Calculated properties

As3Ba4O14Sb (space group C2/m) | r2SCAN+D3(BJ) (remark: doubtful: it includes the strain energy of another functional's geometry) | energy of formation -2.07 eV/atom
ordered Sn0.5Ge0.5O (space group P21) | rMS-RPBEl | volume 17.0 Å³/atom
Al2LaSiZn (space group I4mm) | PBEsol | elastic constant C33 127.2 GPa | elastic constant C44 56.27 GPa | Drude plasma energy (mean over directions) 5.001 eV | Drude plasma energy (in the basal plane) 4.622 eV | Drude plasma energy (along c) 5.683 eV | resistivity times mean free path, ρλ (mean over directions) 12.48 10⁻¹⁶ Ω m²
MnPd5 (space group P-62m) | PET-OMat-S (machine-learned potential) (remark: not the ground state) | energy of formation -0.16 eV/atom